{"formula": "rhombohedral CrSb2Se6", "sg": "R3, No. 146", "xc": "sX-LDA", "calculated band gap [eV]": 0.00}
{"formula": "monoclinic SrPtAl2", "sg": "P2_1/m, No. 11", "case": "lattice parameters set to SrFeAl2 values", "xc": "DFT (r2SCAN)", "calculated band gap [eV]": 0.00}
{"formula": "triclinic SrAg2GeS2Se2", "sg": "P1, No. 1", "case": "(010)-plane biaxial strain: -2%", "xc": "evGW@r2SCAN", "calculated band gap [eV]": 1.35}
{"formula": "tetragonal Ti2SiGeO8", "sg": "I-4m2, No. 119", "xc": "DFT (r2SCAN)", "calculated band gap [eV]": 3.09}
{"formula": "monoclinic ZnPbHg6S8", "sg": "Pm, No. 6", "case": "lattice parameters set to ZnPbHg6Se8 values", "xc": "DFT (r2SCAN)", "calculated band gap [eV]": 0.42}
{"formula": "tetragonal SrCaCoMoO6", "sg": "P4/n, No. 85", "xc": "PBEsol+DMFT", "calculated band gap [eV]": 1.47}
{"formula": "MgZn2HgTe4", "sg": "I-4", "xc": "hybrid DFT (HSE06)", "calculated band gap [eV]": 1.70}
{"formula": "chalcopyrite AgInTe2", "case": "(100)-plane biaxial strain: -0.5%", "xc": "hybrid DFT (HSE06)", "calculated band gap [eV]": 0.99, "measured": "unstrained AgInTe2 (I-42d): band gap = 0.99 eV (300 K, indirect, absorption)"}
{"formula": "Al5As4Sb", "sg": "I-4", "case": "+2.25% uniaxial strain along [001], other dimensions held", "xc": "hybrid DFT (HSE06)", "calculated band gap [eV]": 1.95}
{"formula": "triclinic C6H6N4O2", "sg": "P-1, No. 2", "xc": "DD-r2SCANH", "calculated band gap [eV]": 5.81}
{"formula": "infinite-layer LaNiO2", "xc": "HSEsol", "calculated band gap [eV]": 0.00}
{"formula": "monoclinic MnBPb", "sg": "P2_1/m, No. 11", "case": "up-down-up-down spin configuration", "xc": "HSE12s", "calculated band gap [eV]": 0.00}
{"formula": "monoclinic Nb2BiO6", "sg": "C2/m, No. 12", "xc": "OFR2", "calculated band gap [eV]": 0.00}
{"formula": "trigonal Ti3MoAl2", "sg": "P-3m1, No. 164", "case": "uniaxial [0001] strain of +0.75%", "xc": "MS-B86bl", "calculated band gap [eV]": 0.00}
{"formula": "orthorhombic Y2ScInN4", "sg": "Pmmm, No. 47", "xc": "hybrid DFT (HSE06)", "calculated band gap [eV]": 1.75}
{"formula": "hexagonal YIn3C3", "sg": "P6_3/mmc, No. 194", "xc": "hybrid DFT (HSE06)", "calculated band gap [eV]": 1.10}